Relaxed structures from a DFT study of acetic acid adsorbed on bare IrO2(110)

They can include metastable forms and reference structures, such as a clean host or a free molecule. Learned potentials proposed many of the starting structures, and made any amorphous part.

A slab (C2H4Ir36O74), relaxed in vdW-DF2 with the first 36 atoms held:
116
Lattice="11.7722 0 0 -4.5189 10.8703 0 0 0 30.993" pbc="T T F"
O 0 0 5.166
O 9.057 1.812 5.166
O 6.342 3.623 5.166
O 3.626 5.435 5.166
O 0.911 7.247 5.166
O -1.804 9.058 5.166
O 2.477 0.772 6.416
Ir 4.528 0.906 6.416
Ir 10.415 0.906 6.416
O 6.58 1.039 6.416
O -0.238 2.584 6.416
Ir 1.813 2.718 6.416
Ir 7.7 2.718 6.416
O 3.865 2.851 6.416
O 8.82 4.396 6.416
Ir -0.902 4.529 6.416
Ir 4.984 4.529 6.416
O 1.15 4.662 6.416
O 6.104 6.207 6.416
Ir 2.269 6.341 6.416
Ir 8.155 6.341 6.416
O -1.566 6.474 6.416
O 3.389 8.019 6.416
Ir -0.446 8.152 6.416
Ir 5.44 8.152 6.416
O 7.491 8.287 6.416
O 0.674 9.831 6.416
Ir -3.161 9.964 6.416
Ir 2.725 9.964 6.416
O 4.776 10.098 6.416
O 0 0 7.665
O 9.057 1.812 7.665
O 6.342 3.623 7.665
O 3.626 5.435 7.665
O 0.911 7.247 7.665
O -1.804 9.058 7.665
O 4.389 0.698 8.413
O 1.673 2.509 8.413
O -1.041 4.336 8.421
O 8.014 6.128 8.42
O 5.314 7.946 8.42
O 2.584 9.755 8.412
O 6.962 1.613 9.597
O 4.247 3.424 9.597
O 1.532 5.237 9.599
O -1.188 7.049 9.604
O 7.876 8.854 9.605
O 5.157 10.671 9.598
Ir 3.127 1.747 9.665
Ir 9.013 1.746 9.687
Ir 0.412 3.559 9.666
Ir 6.298 3.557 9.686
Ir 3.582 5.369 9.685
Ir 9.467 5.375 9.676
Ir 0.867 7.181 9.688
Ir 6.761 7.178 9.676
Ir -1.848 8.993 9.687
Ir 4.037 8.994 9.664
Ir 1.324 10.807 9.665
Ir 7.208 10.804 9.689
O 2.007 0.069 9.768
O -0.708 1.881 9.767
O 8.351 3.69 9.76
O 5.633 5.502 9.758
O 2.919 7.316 9.765
O 0.204 9.128 9.768
O 4.58 0.985 10.925
O 1.861 2.788 10.924
O -0.845 4.611 10.925
O 5.484 8.233 10.92
O 2.772 10.036 10.923
O 8.154 6.323 10.956
O 8.962 1.668 11.711
O 6.244 3.477 11.707
O 3.523 5.289 11.708
O 0.819 7.11 11.71
O -1.896 8.922 11.707
O 7.157 10.731 11.71
Ir 4.426 0.755 12.912
Ir 1.71 2.557 12.909
Ir -1.003 4.357 12.9
O 5.977 6.066 12.926
Ir 5.325 7.999 12.893
Ir 2.621 9.813 12.91
O 2.383 0.625 13.003
Ir 10.309 0.748 12.995
O -0.332 2.429 12.995
Ir 7.596 2.566 12.99
O 8.728 4.238 12.972
Ir 4.878 4.376 12.985
Ir 2.161 6.183 12.993
Ir 8.037 6.195 12.959
O 3.285 7.875 13.001
Ir -0.536 8.02 12.982
O 7.372 8.143 13.02
O 0.581 9.697 12.999
Ir -3.267 9.812 12.988
O 6.478 0.887 13.058
O 3.758 2.696 13.062
O 1.04 4.498 13.064
O -1.661 6.317 13.108
O 4.668 9.938 13.068
O 8.967 1.683 14.189
O 6.242 3.481 14.182
O 3.537 5.299 14.184
O 0.81 7.107 14.189
O -1.904 8.911 14.188
O 7.164 10.732 14.187
H -1.633 6.377 15.013
O 7.747 6.124 15.065
O -1.915 6.19 15.945
C 8.54 6.09 16.036
H 7.03 5.469 17.405
C 8.006 5.945 17.432
H 7.905 6.944 17.865
H 8.704 5.378 18.045

A slab (C2H4Ir36O74), relaxed in rev-vdW-DF2 with the first 36 atoms held:
116
Lattice="11.4679 0 0 -4.4021 10.5894 0 0 0 30.192" pbc="T T F"
O 0 0 5.032
O 8.823 1.765 5.032
O 6.178 3.529 5.032
O 3.533 5.295 5.032
O 0.888 7.06 5.032
O -1.757 8.824 5.032
O 2.413 0.752 6.25
Ir 4.411 0.883 6.25
Ir 10.146 0.883 6.25
O 6.41 1.012 6.25
O -0.232 2.517 6.25
Ir 1.766 2.648 6.25
Ir 7.501 2.648 6.25
O 3.765 2.778 6.25
O 8.592 4.282 6.25
Ir -0.879 4.412 6.25
Ir 4.855 4.412 6.25
O 1.12 4.542 6.25
O 5.946 6.046 6.25
Ir 2.21 6.177 6.25
Ir 7.944 6.177 6.25
O -1.526 6.307 6.25
O 3.301 7.812 6.25
Ir -0.435 7.941 6.25
Ir 5.3 7.941 6.25
O 7.297 8.072 6.25
O 0.656 9.577 6.25
Ir -3.08 9.707 6.25
Ir 2.655 9.707 6.25
O 4.653 9.837 6.25
O 0 0 7.467
O 8.823 1.765 7.467
O 6.178 3.529 7.467
O 3.533 5.295 7.467
O 0.888 7.06 7.467
O -1.757 8.824 7.467
O 4.255 0.653 8.192
O 1.616 2.415 8.191
O -1.011 4.211 8.193
O 7.794 5.963 8.201
O 5.164 7.724 8.199
O 2.513 9.504 8.192
O 6.777 1.563 9.335
O 4.131 3.327 9.331
O 1.486 5.093 9.337
O -1.164 6.857 9.347
O 5.02 10.383 9.341
Ir 3.041 1.692 9.412
Ir 8.774 1.689 9.432
Ir 0.399 3.453 9.41
Ir 6.13 3.454 9.425
Ir 3.481 5.221 9.424
Ir 9.22 5.219 9.408
Ir 0.834 6.988 9.43
Ir 6.572 6.983 9.423
O 7.662 8.615 9.356
Ir -1.806 8.75 9.443
Ir 3.924 8.752 9.404
Ir 1.278 10.519 9.411
Ir 7.019 10.514 9.428
O 1.951 0.055 9.527
O -0.695 1.819 9.515
O 8.13 3.58 9.499
O 5.477 5.345 9.486
O 2.83 7.117 9.498
O 0.189 8.883 9.522
O 4.461 0.958 10.637
O 1.82 2.727 10.635
O -0.83 4.48 10.632
O 7.947 6.115 10.64
O 5.244 7.925 10.634
O 2.701 9.782 10.63
O 8.719 1.621 11.403
O 6.074 3.358 11.39
O 3.418 5.129 11.388
O 0.797 6.906 11.402
O -1.84 8.689 11.425
O 6.963 10.465 11.394
O 5.83 5.873 12.441
O 7.197 7.942 12.524
Ir 4.309 0.713 12.575
Ir 10.026 0.729 12.645
O -0.344 2.376 12.646
Ir 1.652 2.488 12.571
Ir 7.39 2.491 12.644
Ir 4.743 4.239 12.615
Ir -1.009 4.264 12.564
Ir 2.112 6.005 12.642
Ir 7.808 6.05 12.594
Ir -0.5 7.76 12.639
Ir 5.223 7.764 12.586
Ir 2.565 9.533 12.563
Ir -3.213 9.59 12.618
O 2.312 0.61 12.683
O 6.312 0.839 12.698
O 3.653 2.607 12.706
O 8.473 4.141 12.66
O 0.996 4.382 12.7
O -1.641 6.158 12.733
O 3.209 7.647 12.651
O 0.574 9.418 12.666
O 4.559 9.665 12.713
O 8.726 1.627 13.817
O 6.065 3.388 13.803
O 3.443 5.131 13.799
O 0.812 6.902 13.82
O 6.961 10.453 13.808
O -1.831 8.723 13.921
O 7.455 6.234 14.614
O 5.476 7.458 14.597
H -2.24 8.107 14.561
C 6.421 6.794 15.15
C 6.297 6.62 16.635
H 5.673 5.729 16.809
H 7.279 6.448 17.09
H 5.795 7.485 17.081

A slab (C2H4Ir36O74), relaxed in vdW-DF2 with the first 36 atoms held:
116
Lattice="11.7722 0 0 -4.5189 10.8703 0 0 0 30.993" pbc="T T F"
O 0 0 5.166
O 9.057 1.812 5.166
O 6.342 3.623 5.166
O 3.626 5.435 5.166
O 0.911 7.247 5.166
O -1.804 9.058 5.166
O 2.477 0.772 6.416
Ir 4.528 0.906 6.416
Ir 10.415 0.906 6.416
O 6.58 1.039 6.416
O -0.238 2.584 6.416
Ir 1.813 2.718 6.416
Ir 7.7 2.718 6.416
O 3.865 2.851 6.416
O 8.82 4.396 6.416
Ir -0.902 4.529 6.416
Ir 4.984 4.529 6.416
O 1.15 4.662 6.416
O 6.104 6.207 6.416
Ir 2.269 6.341 6.416
Ir 8.155 6.341 6.416
O -1.566 6.474 6.416
O 3.389 8.019 6.416
Ir -0.446 8.152 6.416
Ir 5.44 8.152 6.416
O 7.491 8.287 6.416
O 0.674 9.831 6.416
Ir -3.161 9.964 6.416
Ir 2.725 9.964 6.416
O 4.776 10.098 6.416
O 0 0 7.665
O 9.057 1.812 7.665
O 6.342 3.623 7.665
O 3.626 5.435 7.665
O 0.911 7.247 7.665
O -1.804 9.058 7.665
O 4.396 0.711 8.415
O 1.686 2.521 8.415
O -1.013 4.362 8.418
O 8.024 6.158 8.426
O 5.324 7.964 8.425
O 2.607 9.793 8.417
O 6.967 1.62 9.607
O 4.251 3.43 9.603
O 1.536 5.243 9.609
O -1.184 7.055 9.62
O 7.878 8.861 9.626
O 5.164 10.675 9.612
Ir 3.133 1.754 9.671
Ir 9.018 1.752 9.687
Ir 0.421 3.563 9.669
Ir 6.304 3.563 9.68
O 8.358 3.696 9.741
Ir 3.586 5.377 9.679
Ir 9.475 5.378 9.669
O 5.636 5.506 9.729
Ir 0.869 7.191 9.684
Ir 6.76 7.189 9.682
O 2.919 7.325 9.74
Ir -1.841 9.001 9.7
Ir 4.043 9.002 9.666
Ir 1.325 10.815 9.67
Ir 7.217 10.811 9.682
O 2.015 0.076 9.765
O -0.701 1.888 9.754
O 0.208 9.137 9.762
O 4.574 0.974 10.933
O 1.862 2.791 10.93
O -0.857 4.591 10.928
O 8.17 6.292 10.936
O 5.391 8.15 10.931
O 2.769 10.035 10.926
O 8.974 1.701 11.713
O 6.258 3.482 11.699
O 3.533 5.299 11.697
O 0.843 7.125 11.712
O -1.861 8.958 11.738
O 7.173 10.782 11.702
O 6.011 6.067 12.788
Ir 4.451 0.771 12.927
Ir 1.722 2.595 12.922
Ir -1.008 4.419 12.916
Ir 8.041 6.251 12.941
Ir 5.39 8.008 12.933
O 7.415 8.194 12.86
Ir 2.661 9.826 12.916
O 2.396 0.665 13.041
Ir 10.317 0.79 12.998
O -0.327 2.479 13.009
Ir 7.613 2.598 12.996
O 8.726 4.29 13.021
Ir 4.896 4.39 12.964
Ir 2.198 6.205 12.995
O 3.322 7.889 13.012
Ir -0.482 8.003 12.991
O 0.617 9.705 13.027
Ir -3.276 9.886 12.965
O 6.505 0.902 13.058
O 3.778 2.717 13.062
O 1.051 4.538 13.058
O -1.654 6.362 13.087
O 4.705 9.964 13.065
O 8.982 1.707 14.192
O 6.253 3.521 14.177
O 3.565 5.309 14.172
O 0.861 7.122 14.194
O 7.169 10.765 14.18
O -1.848 9.004 14.307
O 7.668 6.467 15.021
O 5.678 7.693 15.005
H -2.248 8.402 14.96
C 6.626 7.024 15.559
C 6.5 6.837 17.058
H 5.94 5.912 17.225
H 7.481 6.731 17.515
H 5.947 7.663 17.498
